First-principles data

| Crystal | Space group | Method | Result |
|---|---|---|---|
| Y6Pd2O | P2_1/c, #14 | DFT (r2SCAN) | field gradient Vzz (O) -0.74 ×10²¹ V/m²; field gradient's asymmetry (O) 0.89; quadrupole coupling size (O) 0.460 MHz; highest NQR line (O) 0.124 MHz |
| KPb2Br5 | I4/mcm, #140 | r2SCAN+rVV10 | elastic constant (C11) 42.5 GPa; elastic constant (C12) 20.9 GPa; elastic constant (C13) 12.9 GPa; elastic constant (C33) 26.9 GPa; elastic constant (C44) 10.9 GPa; elastic constant (C66) 18.8 GPa |
| Mn2Fe5 | P-1, #2 | DFT (r2SCAN) | mean Bader basin volume (Mn) 12.0 Å³; mean Bader basin volume (Fe) 12.5 Å³ |
| Y3Au5 | P-62m, #189 | DFT (r2SCAN) | mean Bader charge (Y) 1.82 e; mean Bader charge (Au) -1.09 e |